Calculated properties

According to B3LYP-D4/C-PCM, the fourth transition state in the aqueous cleavage of the Si-Ge bond of SiF3-GeH3 (a cluster model of SiGe) by F⁻ (3 further explicit waters, etchant at 1 mol/L, associative path; at this point: 2 H transfers) has a Si-Ge distance (bond to the leaving group) of 6.041 Å and a magnitude of the imaginary frequency of 451 cm-1.
According to B3LYP-D4/C-PCM, the first intermediate in the cleavage of the Si–Ge bond of the SiGe cluster model Si(GeH3)(OH)2-GeH3 by H2F3⁻ in water (3 further explicit waters, etchant at 1 mol/L, associative path; at this point: adduct) has a Si-Ge distance (bond to the leaving group) of 2.395 Å, a Si-F distance (new bond) of 1.731 Å and an angle between the new bond and the bond to the leaving group of 93 degrees.
According to B3LYP-D4/C-PCM, the first intermediate in the aqueous cleavage of the Si-Ge bond of SiH(OH)2-GeH3 (a cluster model of SiGe) by HF2⁻ (3 further explicit waters, etchant at 1 mol/L, associative path; at this point: adduct) has a Si-Ge distance (bond to the leaving group) of 2.402 Å, a Si-F distance (new bond) of 1.790 Å and an angle between the new bond and the bond to the leaving group of 89 degrees.
According to B3LYP-D4/C-PCM, the second transition state in the aqueous cleavage of the Si-Ge bond of Si(OSiH3)(GeH3)2-GeH3 (a cluster model of SiGe under its native oxide) by OH⁻ (3 further explicit waters, etchant at 1 mol/L, associative path; at this point: Si-Ge breaks) has a Si-Ge distance (bond to the leaving group) of 3.160 Å and a magnitude of the imaginary frequency of 52 cm-1.
At the B3LYP-D4/C-PCM level, the third transition state in the aqueous cleavage of the Si-Ge bond of SiHF2-GeH3 (a cluster model of SiGe) by F⁻ (3 further explicit waters, etchant at 1 mol/L, associative path; at this point: Si-Ge breaks) shows a Si-Ge distance (bond to the leaving group) of 3.303 Å and a magnitude of the imaginary frequency of 61 cm-1.
According to B3LYP-D4/C-PCM, the third transition state for Si–Ge bond cleavage in SiH(SiH3)2-GeH3 (SiGe cluster model) by HF in water (3 further explicit waters, etchant at 1 mol/L, associative path; at this point: H transfer) has a Si-Ge distance (bond to the leaving group) of 3.766 Å and a magnitude of the imaginary frequency of 354 cm-1.
According to B3LYP-D4/C-PCM, the third transition state in the aqueous cleavage of the Si-Ge bond of Si(OH)3-GeH3 (a cluster model of SiGe) by F⁻ (3 further explicit waters, etchant at 1 mol/L, associative path; at this point: H transfer) has a Si-Ge distance (bond to the leaving group) of 4.102 Å and a magnitude of the imaginary frequency of 1344 cm-1.
At the B3LYP-D4/C-PCM level, the second transition state in the aqueous cleavage of the Si-Ge bond of Si(GeH3)3-GeH3 (a cluster model of SiGe) by HF2⁻ (3 further explicit waters, etchant at 1 mol/L, associative path; at this point: Si-Ge breaks) shows a Si-Ge distance (bond to the leaving group) of 3.660 Å and a magnitude of the imaginary frequency of 58 cm-1.
At the B3LYP-D4/C-PCM level, the third intermediate in the aqueous cleavage of the Si-Ge bond of Si(GeH3)2(OH)-GeH3 (a cluster model of SiGe) by HF2⁻ (3 further explicit waters, etchant at 1 mol/L, associative path; at this point: with the bond broken and a new group on the center) shows a Si-Ge distance (bond to the leaving group) of 4.521 Å, a Si-F distance (new bond) of 1.646 Å and an angle between the new bond and the bond to the leaving group of 61 degrees.
According to B3LYP-D4/C-PCM, the third transition state in the aqueous cleavage of the Si-Ge bond of SiH(GeH3)2-GeH3 (a cluster model of SiGe) by water (3 further explicit waters, in pure water, associative path; at this point: 2 H transfers) has a Si-Ge distance (bond to the leaving group) of 4.132 Å and a magnitude of the imaginary frequency of 1324 cm-1.
According to B3LYP-D4/C-PCM, the first intermediate in the aqueous cleavage of the Si-Ge bond of SiH(GeH3)(OH)-GeH3 (a cluster model of SiGe) by HF2⁻ (3 further explicit waters, etchant at 1 mol/L, associative path; at this point: adduct) has a Si-Ge distance (bond to the leaving group) of 2.406 Å, a Si-F distance (new bond) of 1.783 Å and an angle between the new bond and the bond to the leaving group of 91 degrees.
According to B3LYP-D4/C-PCM, the second intermediate in the aqueous cleavage of the Si-Ge bond of Si(GeH3)(OH)2-GeH3 (a cluster model of SiGe) by water (helped by ethylenediamine) (3 further explicit waters, etchant at 1 mol/L, associative path; at this point: with the bond broken and a new group on the center) has a Si-Ge distance (bond to the leaving group) of 4.265 Å.
At the B3LYP-D4/C-PCM level, the first intermediate in the cleavage of the Si–Ge bond of the SiGe cluster model Si(GeH3)(OH)2-GeH3 by NH2O⁻ in water (3 further explicit waters, etchant at 1 mol/L, associative path; at this point: adduct) shows a Si-Ge distance (bond to the leaving group) of 2.593 Å.
According to B3LYP-D4/C-PCM, the first intermediate in the cleavage of the Si–Ge bond of the SiGe cluster model SiH(GeH3)F-GeH3 by HF2⁻ in water (3 further explicit waters, etchant at 1 mol/L, associative path; at this point: adduct) has a Si-Ge distance (bond to the leaving group) of 2.401 Å.